Computed values

BaCoO₅Ru (space group P1̄) by r2SCAN+U → stiffness matrix element C44 57.9 GPa, stiffness matrix element C55 72.0 GPa, stiffness matrix element C66 65.4 GPa, stiffness matrix element C14 -13.1 GPa, stiffness matrix element C15 42.5 GPa, stiffness matrix element C16 -27.6 GPa
Fe₂O₉ScSr₃ (space group P3̄m1) by r2SCAN+U → stiffness matrix element C11 271 GPa, stiffness matrix element C12 96.7 GPa, stiffness matrix element C13 88.7 GPa, stiffness matrix element C33 276 GPa, stiffness matrix element C44 87.2 GPa, stiffness matrix element C14 10.7 GPa
defect chalcopyrite In₂Se₄Zn by r2SCAN+rVV10 → stiffness matrix element C11 53.5 GPa, stiffness matrix element C12 32.8 GPa, stiffness matrix element C13 29.7 GPa, stiffness matrix element C33 54.8 GPa, stiffness matrix element C44 27.9 GPa, stiffness matrix element C66 31.9 GPa
Sr2GaSbSe5 (space group Cmc21) by r2SCAN+rVV10 → stiffness matrix element C44 18.7 GPa, stiffness matrix element C55 37.3 GPa, stiffness matrix element C66 27.0 GPa
BCaO₄Y (space group Pnma) by r2SCAN → stiffness matrix element C11 201 GPa, stiffness matrix element C12 75.3 GPa, stiffness matrix element C13 76.9 GPa, stiffness matrix element C22 169 GPa, stiffness matrix element C23 54.5 GPa, stiffness matrix element C33 149 GPa
Ca₃MgTe₈Y₃ (space group R3̄m) by r2SCAN+rVV10 → stiffness matrix element C11 83.4 GPa, stiffness matrix element C12 24.7 GPa, stiffness matrix element C13 31.8 GPa, stiffness matrix element C33 68.8 GPa, stiffness matrix element C44 36.8 GPa, stiffness matrix element C14 -13.1 GPa
La6Ge2AsS3 (space group C2/m) by r2SCAN+rVV10 → stiffness matrix element C44 69.0 GPa, stiffness matrix element C55 34.0 GPa, stiffness matrix element C66 33.0 GPa, stiffness matrix element C15 18.9 GPa, stiffness matrix element C25 -7.9 GPa, stiffness matrix element C35 -4.7 GPa
AlFe₂Sc₂ (space group Immm) by r2SCAN → stiffness matrix element C44 17.9 GPa, stiffness matrix element C55 32.9 GPa, stiffness matrix element C66 72.0 GPa
Ca₂Ir₃Si (space group R3̄m) by r2SCAN → stiffness matrix element C11 280 GPa, stiffness matrix element C12 116 GPa, stiffness matrix element C13 100 GPa, stiffness matrix element C33 254 GPa, stiffness matrix element C44 47.0 GPa, stiffness matrix element C14 3.9 GPa
GaRh₂SiY (space group P4/nmm) by r2SCAN → stiffness matrix element C11 195 GPa, stiffness matrix element C12 137 GPa, stiffness matrix element C13 135 GPa, stiffness matrix element C33 195 GPa, stiffness matrix element C44 51.4 GPa, stiffness matrix element C66 71.6 GPa
La₂Ru₂Y₃ (space group C2/m) by r2SCAN → stiffness matrix element C44 23.1 GPa, stiffness matrix element C55 18.7 GPa, stiffness matrix element C66 23.5 GPa, stiffness matrix element C15 1.4 GPa, stiffness matrix element C25 -0.8 GPa, stiffness matrix element C35 2.7 GPa
Fe2Rh4ZnAl (space group P4/mmm) by r2SCAN → stiffness matrix element C11 376 GPa, stiffness matrix element C12 118 GPa, stiffness matrix element C13 156 GPa, stiffness matrix element C33 335 GPa, stiffness matrix element C44 129 GPa, stiffness matrix element C66 90.3 GPa